[r²SCAN] NiAl (nickel monoaluminide) (Pm3̄m, no. 221), tensile axis ∥ [221], all other σij = 0 (remark: past the first instability in r2SCAN): true stress at 10% elongation = 19.7 GPa, true stress at 12.5% elongation = 22.3 GPa, true stress at 15% elongation = 24.0 GPa, true stress at 17.5% elongation = 24.9 GPa, true stress at 20% elongation = 25.2 GPa, true stress at 22.5% elongation = 25.0 GPa
[RPBE] AlN (aluminum nitride) (P6₃mc, no. 186), ordered alloy formed by replacing 1 out of every 8 N atoms with Te, WZ structure, P3m1 Al₈N₇Te cell, charge state q = 0, tension ∥ [0001], other σij = 0: true stress at 8.8% elongation = 18.0 GPa
[RPBE] RhAl (rhodium aluminide) (Pm3̄m, no. 221), tensile axis ∥ [100], all other σij = 0 (remark: past the first instability in r2SCAN): true stress at 57.5% elongation = 38.0 GPa, true stress at 60% elongation = 37.5 GPa, true stress at 62.5% elongation = 36.8 GPa
[RPBE] GaAs (gallium arsenide) (F4̄3m, no. 216), pulled along [100] under a steady isostatic pressure of 8 GPa, otherwise free to deform, stress and strain zeroed after pressurization (remark: past the first instability in r2SCAN): true stress at 25% elongation = 19.8 GPa